Randomly placed Ni atoms on Al sites in Ni3Al [Pm-3m] (12.0 per 100 lattice sites, or 48% of the Al sites, begun with parallel moments, atoms at rest, averaged over directions, two spin channels in parallel) was studied in PBEsol + Kubo-Greenwood (remark: spin mixing could raise it; spin-orbit coupling, which is left out, would probably raise it; any ferromagnetism of this host is weak, and may not be real), where its residual (zero-temperature) resistivity equals 27.6 μΩ cm and its residual resistivity per unit defect concentration equals 2.3 μΩ cm per % of sites.
Within r2SCAN + Kubo-Greenwood on PBEsol geometries, randomly placed S atoms on Si sites in TiSi2 [Fddd] (2.9 per 100 lattice sites, or 4% of the Si sites, atoms at rest, averaged over directions) (remark: the extrapolation to zero broadening is over 20% unsure) is found to have a residual (zero-temperature) resistivity of 15.7 μΩ cm and a residual resistivity per unit defect concentration of 5.5 μΩ cm per % of sites.
Within r2SCAN + Kubo-Greenwood on PBEsol geometries, Ti$_{48}$Al$_{12}$C$_{40}$ in amorphous form (prepared by melt quenching, static atoms) (remark: this method missed its lab check on glasses; some light atoms bonded to each other; a learned potential made the glass) is found to have a ρ(T → 0) of 237 μΩ cm.
Ir$_{60}$Ta$_{15}$N$_{25}$ in amorphous form (prepared by melt quenching, static atoms) was studied in r2SCAN + Kubo-Greenwood on PBEsol geometries (remark: this method missed its lab check on glasses; its elements have begun to separate, so it may depend on the cell's size; a learned potential made the glass), where its ρ(T → 0) equals 183 μΩ cm.
Random substitution of rhodium by hafnium in elemental rhodium [Fm-3m, no. 225] (N$_{defects}$/N$_{sites}$ = 2.9/100, static ions, directional average) was studied in r2SCAN + Kubo-Greenwood on PBEsol geometries, where its residual (zero-temperature) resistivity equals 8.5 μΩ cm and its residual resistivity per unit defect concentration equals 2.9 μΩ cm per % of sites.
Within r2SCAN + Kubo-Greenwood on PBEsol geometries, Ta$_{54}$Ti$_{36}$N$_{10}$ in amorphous form (prepared by melt quenching, static atoms) (remark: this method missed its lab check on glasses; a learned potential made the glass) is found to have a ρ(T → 0) of 152 μΩ cm.
Within PBEsol + Kubo-Greenwood, random substitution of molybdenum by fluorine in molybdenum [Im-3m, no. 229] (N$_{defects}$/N$_{sites}$ = 12.0/100, static ions, directional average) (remark: the lattice partly rebuilt itself on relaxing) is found to have a residual (zero-temperature) resistivity of 85.9 μΩ cm and a residual resistivity per unit defect concentration of 7.2 μΩ cm per % of sites.
Within r2SCAN + Kubo-Greenwood on PBEsol geometries, Ti$_{60}$Si$_{15}$C$_{25}$ in amorphous form (prepared by melt quenching, static atoms) (remark: this method missed its lab check on glasses; some light atoms bonded to each other; a learned potential made the glass) is found to have a ρ(T → 0) of 223 μΩ cm.
Random substitution of aluminum by germanium in nickel monoaluminide [Pm-3m, no. 221] (Al-site fraction 12%, overall site fraction 6.1/100, no phonons, direction-averaged) was studied in LDA + Kubo-Greenwood on PBEsol geometries, where its residual (zero-temperature) resistivity equals 3.5 μΩ cm and its residual resistivity per unit defect concentration equals 0.57 μΩ cm per % of sites.
Ta$_{60}$N$_{15}$O$_{25}$ in amorphous form (prepared by melt quenching, static atoms) was studied in r2SCAN + Kubo-Greenwood on PBEsol geometries (remark: this method missed its lab check on glasses; the true value may be far higher, owing to localization; a learned potential made the glass), where its ρ(T → 0) equals 317 μΩ cm.
Within r2SCAN + Kubo-Greenwood on PBEsol geometries, amorphous Ti54W36N10 (melt-quenched, atoms at rest) (remark: this method missed its lab check on glasses; a learned potential made the glass) is found to have a ρ(T → 0) of 157 μΩ cm.
Ir$_{50}$Ti$_{50}$ in amorphous form (prepared by melt quenching, static atoms) was studied in r2SCAN + Kubo-Greenwood on PBEsol geometries (remark: this method missed its lab check on glasses; a learned potential made the glass), where its ρ(T → 0) equals 205 μΩ cm.
Atomic site-swapping disorder in titanium trialuminide [I4/mmm, no. 139] (D0₂₂ lattice, degree of long-range order 0.75 (1 ordered, 0 fully disordered), ferromagnetically initialized, without thermal displacements, directional average, both spin channels combined in parallel) was studied in PBEsol + Kubo-Greenwood (remark: not checked against measurements; spin mixing could raise it; relaxed without spin), where its residual (zero-temperature) resistivity equals 160 μΩ cm.
Within r2SCAN + Kubo-Greenwood on PBEsol geometries, randomly distributed B interstitials in cobalt metal [P6$_{3}$/mmc, no. 194] (concentration of 6.2 per 100 lattice sites, magnetic moments initialized parallel, no lattice vibrations, isotropic average, spin-up and spin-down channels conducting in parallel) (remark: not checked against measurements; spin mixing could raise it; functionals differ widely on it; many defects may have changed form on relaxing; not fully relaxed; this functional tends to overestimate metals' moments) is found to have a residual (zero-temperature) resistivity of 34.7 μΩ cm and a residual resistivity per unit defect concentration of 5.6 μΩ cm per % of sites.
Within r2SCAN + Kubo-Greenwood on PBEsol geometries, randomly placed W atoms on Zr sites in ZrN [Fm-3m] (12.0 per 100 lattice sites, or 24% of the Zr sites, atoms at rest, averaged over directions) is found to have a residual (zero-temperature) resistivity of 118 μΩ cm and a residual resistivity per unit defect concentration of 9.8 μΩ cm per % of sites.
Randomly placed Ge atoms on Al sites in CuAl2 [I4/mcm] (2.9 per 100 lattice sites, or 4% of the Al sites, atoms at rest, averaged over directions) was studied in LDA + Kubo-Greenwood on PBEsol geometries, where its residual (zero-temperature) resistivity equals 4.5 μΩ cm and its residual resistivity per unit defect concentration equals 1.6 μΩ cm per % of sites.